formula  theory  remark  ΔG_rxn (200 °C, 1 bar) [kJ/mol]  ΔG_rxn (300 °C, 1 bar) [kJ/mol]  ΔG_rxn (400 °C, 1 bar) [kJ/mol]
gas-phase insertion reaction of SiCl2 with TaF5 giving Ta(SiCl2F)F4  ωB97M-V//ωB97X-D3(BJ)  this method missed its lab check on transition metals' reaction enthalpies  -16.0  0.7  17.3
TiCl4 + CH3CH(CH3)OH → Ti(CH3CH(CH3)O)Cl3 + HCl (protonolysis, gas phase)  ωB97M-V//ωB97X-D3(BJ)  this method missed its lab check on transition metals' reaction enthalpies  -23.5  -21.5  -19.5